Computed values

gas-phase dissociative ionization e⁻ + SnCl2(NMe3) → SnCl(NMe3) + Cl⁺ + 2 e⁻ by CCSD(T)//ωB97X-D3(BJ) (remark: not checked against measurements) → thermochemical threshold energy at 0 K 17.06 eV
the gas-phase dissociative ionization e⁻ + BMe2Ph → BMe2⁺ + Ph + 2 e⁻ by ωB97M-V//ωB97X-D3(BJ) (remark: not checked against measurements) → thermochemical threshold energy at 0 K 10.91 eV
gas-phase dissociative ionization e⁻ + MnCp(CO)(PH3) → MnCp(PH3) + CO⁺ + 2 e⁻ by r2SCAN-D4//ωB97X-D3(BJ) (remark: not checked against measurements; a ground state's spin is unsure) → thermochemical threshold energy at 0 K 15.62 eV
gas-phase dissociative ionization e⁻ + ScCl2(NHtBu) → ScCl2 + NHtBu⁺ (rearranged) + 2 e⁻ by r2SCAN-D4//ωB97X-D3(BJ) (remark: not checked against measurements) → thermochemical threshold energy at 0 K 9.16 eV
gas-phase ion-pair formation e⁻ + PGMEA → CH3OCH2CHCH3⁺ (rearranged) + OAc⁻ + e⁻, parent molecule: 1-methoxy-2-propyl acetate by CCSD(T)//ωB97X-D3(BJ) (remark: not checked against measurements) → thermochemical threshold energy at 0 K 6.62 eV
production of NiPr₂⁻ plus TeH by dissociative attachment of a free electron to vapor-phase TeH(NiPr₂) by ωB97M-V//ωB97X-D3(BJ) (remark: not checked against measurements) → thermochemical threshold energy at 0 K 0.84 eV
gas-phase dissociative electron attachment e⁻ + Cu(thd)2 → Cu(thd)⁻ + thd, thd: 2,2,6,6-tetramethyl-3,5-heptanedionato by ωB97M-V//ωB97X-D3(BJ) (remark: not checked against measurements) → thermochemical threshold energy at 0 K 2.83 eV
gas-phase dissociative ionization e⁻ + Co(CO)(NO)(NMe3) → Co(CO)(NMe3) + NO⁺ + 2 e⁻ by r2SCAN-D4//ωB97X-D3(BJ) (remark: not checked against measurements) → thermochemical threshold energy at 0 K 11.93 eV
gas-phase ion-pair formation e⁻ + Si(NH2)(NMe2) → Si(NH2)⁻ + NMe2⁺ (rearranged) + e⁻ by r2SCAN-D4//ωB97X-D3(BJ) (remark: not checked against measurements; a ground state's spin is unsure) → thermochemical threshold energy at 0 K 9.30 eV
the gas-phase dissociative electron attachment e⁻ + AlCl2(dmae) → AlCl2⁻ + dmae, dmae: 2-dimethylaminoethoxo by CCSD(T)//ωB97X-D3(BJ) (remark: not checked against measurements) → thermochemical threshold energy at 0 K 3.96 eV
the gas-phase dissociative ionization e⁻ + GaPhCl2 → GaCl2⁺ + Ph + 2 e⁻ by CCSD(T)//ωB97X-D3(BJ) (remark: not checked against measurements) → thermochemical threshold energy at 0 K 11.91 eV
the gas-phase dissociative ionization e⁻ + Cr(CO)5(N2) → Cr(CO)4(N2)⁺ + CO + 2 e⁻ by ωB97M-V//ωB97X-D3(BJ) (remark: far from the other functionals; the double hybrid and the other functionals disagree; a ground state's spin is unsure) → thermochemical threshold energy at 0 K 8.46 eV
gas-phase ion-pair formation e⁻ + VH(NHMe)3 → VH(NHMe)2⁻ + NHMe⁺ (rearranged) + e⁻ by CCSD(T)//ωB97X-D3(BJ) (remark: not checked against measurements; some of this molecule's thresholds have a large triples correction) → thermochemical threshold energy at 0 K 8.74 eV
the gas-phase dissociative ionization e⁻ + Ru(allyl)Cl(CO) → Ru(allyl)Cl + CO⁺ + 2 e⁻ by CCSD(T)//ωB97X-D3(BJ) (remark: not checked against measurements; some of this molecule's thresholds have a large triples correction) → thermochemical threshold energy at 0 K 16.09 eV
gas-phase ion-pair formation e⁻ + YH(NMe2)2 → YH(NMe2)⁻ + NMe2⁺ (rearranged) + e⁻ by B2GP-PLYP-D3(BJ)//ωB97X-D3(BJ) (remark: not checked against measurements) → thermochemical threshold energy at 0 K 8.72 eV
gas-phase dissociative ionization e⁻ + MnCp(C2H4)(CO)2 → MnCp(CO)2⁺ + C2H4 + 2 e⁻ by ωB97M-V//ωB97X-D3(BJ) (remark: not checked against measurements; the double hybrid and the other functionals disagree; a ground state's spin is unsure) → thermochemical threshold energy at 0 K 7.67 eV
gas-phase dissociative electron attachment e⁻ + Cu(acac)(C2Me2) → Cu(C2Me2) + acac⁻, C2Me2: 2-butyne, acac: acetylacetonato by ωB97M-V//ωB97X-D3(BJ) (remark: not checked against measurements) → thermochemical threshold energy at 0 K 1.82 eV
the gas-phase ion-pair formation e⁻ + Nb(tBu)Cl4 → Nb(tBu)Cl3⁺ + Cl⁻ + e⁻ by ωB97M-V//ωB97X-D3(BJ) (remark: not checked against measurements) → thermochemical threshold energy at 0 K 6.38 eV
gas-phase dissociative ionization e⁻ + CrO2(OiPr)2 → CrO2(OiPr) + OiPr⁺ (rearranged) + 2 e⁻ by r2SCAN-D4//ωB97X-D3(BJ) (remark: not checked against measurements; the double hybrid and the other functionals disagree) → thermochemical threshold energy at 0 K 9.15 eV
gas-phase dissociative electron attachment e⁻ + MnCp(CO)2(PH3) → Mn(CO)2(PH3) + Cp⁻ by PBE0-D3(BJ)//ωB97X-D3(BJ) (remark: not checked against measurements; the double hybrid and the other functionals disagree) → thermochemical threshold energy at 0 K 2.54 eV
gas-phase dissociative ionization e⁻ + Zr(GeH3)(NMe2)3 → Zr(GeH3)(NMe2)2 + NMe2⁺ (rearranged) + 2 e⁻ by r2SCAN-D4//ωB97X-D3(BJ) (remark: not checked against measurements) → thermochemical threshold energy at 0 K 9.77 eV
ionizing collision of an electron with a free HfCl₄(OH₂) molecule producing HfCl₃(OH₂) + Cl⁺ + 2e by CCSD(T)//ωB97X-D3(BJ) (remark: not checked against measurements) → thermochemical threshold energy at 0 K 18.02 eV
gas-phase ion-pair formation e⁻ + BMe2(Me-amd) → BMe(Me-amd)⁺ + CH3⁻ + e⁻, Me-amd: N,N'-dimethylacetamidinato by PBE0-D3(BJ)//ωB97X-D3(BJ) (remark: not checked against measurements) → thermochemical threshold energy at 0 K 8.52 eV
gas-phase dissociative electron attachment e⁻ + As(OH)(OiPr)2 → As(OiPr)2⁻ + OH by B2GP-PLYP-D3(BJ)//ωB97X-D3(BJ) (remark: not checked against measurements) → thermochemical threshold energy at 0 K 2.91 eV
gas-phase dissociative ionization e⁻ + V(NtBu)I3 → V(NtBu)I2⁺ + I + 2 e⁻ by ωB97M-V//ωB97X-D3(BJ) (remark: not checked against measurements; includes a large, rough spin-orbit shift) → thermochemical threshold energy at 0 K 10.23 eV
gas-phase ion-pair formation e⁻ + Cr(CO)4(NCMe) → Cr(CO)4⁻ + MeCN⁺ + e⁻, NCMe: acetonitrile by PBE0-D3(BJ)//ωB97X-D3(BJ) (remark: not checked against measurements) → thermochemical threshold energy at 0 K 11.42 eV
gas-phase ion-pair formation e⁻ + Zr(NMe2)(OH)3 → Zr(NMe2)(OH)2⁺ + OH⁻ + e⁻ by CCSD(T)//ωB97X-D3(BJ) (remark: not checked against measurements) → thermochemical threshold energy at 0 K 9.48 eV
gas-phase dissociative ionization e⁻ + PCl2(SMe) → PCl2 + SMe⁺ (rearranged) + 2 e⁻ by B2GP-PLYP-D3(BJ)//ωB97X-D3(BJ) (remark: not checked against measurements) → thermochemical threshold energy at 0 K 10.52 eV
the gas-phase dissociative electron attachment e⁻ + Nb(CF3)Cl4 → NbCl4⁻ + CF3 by B2GP-PLYP-D3(BJ)//ωB97X-D3(BJ) (remark: not checked against measurements) → thermochemical threshold energy at 0 K -0.96 eV
the gas-phase dissociative electron attachment e⁻ + GaMe3(SMe2) → GaMe2(SMe2) + CH3⁻ by CCSD(T)//ωB97X-D3(BJ) (remark: not checked against measurements) → thermochemical threshold energy at 0 K 3.25 eV
the gas-phase ion-pair formation e⁻ + FeH(CO)3 → Fe(CO)3⁺ + H⁻ + e⁻ by CCSD(T)//ωB97X-D3(BJ) (remark: not checked against measurements; a large triples correction) → thermochemical threshold energy at 0 K 9.15 eV
gas-phase ion-pair formation e⁻ + SnCl3(hfac) → SnCl3⁺ + hfac⁻ + e⁻, hfac: hexafluoroacetylacetonato by B2GP-PLYP-D3(BJ)//ωB97X-D3(BJ) (remark: not checked against measurements) → thermochemical threshold energy at 0 K 7.72 eV